Experimentally, PbF2 (phase not stated) has a band gap of 5.8 eV (300 K). Calculations on cotunnite-type lead fluoride with DD-r2SCANH with spin-orbit coupling yield a calculated band-gap energy of 6.5 eV.
With r2SCAN+rVV10, we obtain for Rb₄BiSbCl₁₂ (space group R3̄m) a V/N of 29 A^3/atom.
Calculations on Fe₃Co₄Al (space group Im3̄m) with r²SCAN yield a highest magnetic moment on any atom of 3.05 Bohr magnetons, a magnetization of 1.90 T, a magnitude of the spin polarisation of the Fermi-level density of states of 62 % and an E(lowest non-FM order) − E(FM) of 205 meV per magnetic atom.
Calculations on WMn2B2 (space group Pmc21) with r²SCAN yield a total magnetic moment per atom of 0.9 μB per atom.
Calculations on Li₄NbSe₂Cl₃ (space group R3m) with r2SCAN+rVV10, harmonic yield a minimum optical phonon frequency at q = 0 (r2SCAN, imaginary given as negative) of 54 cm^-1, a highest zone-centre mode frequency from r²SCAN, neglecting LO–TO splitting of 420 cm^-1, a lowest wavenumber of the cell-doubling phonons calculated with r2SCAN (negative if imaginary) of 23 cm^-1, a frequency of the leading phonon instability in r²SCAN (negative, 0 if no mode is unstable) of 0 cm^-1, a maximum phonon wavenumber at the r2SCAN level of 420 cm^-1 and a centre of gravity of the r²SCAN vibrational density of states of 207 cm^-1.
Calculations on monoclinic FeNbO4 (space group P2/c) with r²SCAN yield an E_f of -2.4 eV atom⁻¹.
Calculations on NbVF₆ (space group P1̄) with DFT (HSE06) yield a HSE06 starting-point band gap for G0W0 of 1.75 eV.
With r²SCAN, we obtain for Gd₄Pt₂Au₇Ga₇ (space group P4̄m2) a calculated band-gap energy of 0.0 eV.
Calculations on CsWOF5 (space group Cm) with r2SCAN+rVV10 yield a density of 4.99 g cm⁻³ and a cohesive energy per atom of 5.04 eV atom⁻¹.
With r²SCAN, we obtain for matlockite-type lead fluorobromide an E_f of -1.9 eV atom⁻¹.
Calculations on BaCaP₂O₆ (space group P312) with r2SCAN+rVV10 yield an E_f of -3.0 eV atom⁻¹.
Calculations on Cs₂PuO₄ (space group I4/mmm) with r²SCAN yield an E_f of -2.5 eV atom⁻¹.
With PBE, we obtain for RhBe₄Ga (space group F4̄3m) an incompressibility of 161 GPa.
Calculations on SCl₃ (space group C2/m) with r2SCAN+D4 yield a V/N of 27 A^3/atom.
With HSE06+D3, we obtain for MgHgBr₄ (space group R3̄m) a calculated band-gap energy of 3.3 eV.
Calculations on BaCuTeF (space group P4/nmm) with r²SCAN yield a total magnetic moment per atom of 0.0 μB per atom.